Formula	Symmetry	Case	measured	Theory	Remark	Formation energy [eV/atom]
Li2CrO2	P-3m1	-	-	DFT (PBEsol)	-	-1.51
HfSnO<sub>4</sub>	P-4m2	-	-	DFT (PBE)	-	-2.50
MnP-type MoAs	Pnma	-	-	DFT (PBE)	-	-0.23
YAlN<sub>2</sub>	P4/mmm	-	-	PET-MAD-S 1.6 (machine-learned potential)	-	-1.24
AgAu<sub>4</sub>In	P-6m2	-	-	BLYP	-	-0.04
W4S3Se5	P3m1	P3m1 order with 30% unlike pairs	-	PET-OMAD-S+D3(BJ) (machine-learned potential)	-	-0.74
HfO<sub>2</sub>	P3<sub>1</sub>21	-	HfO2 (phase not stated): formation enthalpy = -1145 kJ/mol, or -3.956 eV/atom (298 K)	SCAN	doubtful: it includes the strain energy of another functional's geometry	-3.53
Mn<sub>2</sub>PF	R-3m	-	-	DFT (PBEsol)	doubtful: it includes the strain energy of another functional's geometry	-0.56